the VTiO₃(0001) surface (space group R3c, rhombohedral) was studied in r²SCAN+U (remark: may be polar), where its surface formation energy equals 1.55 J/m^2.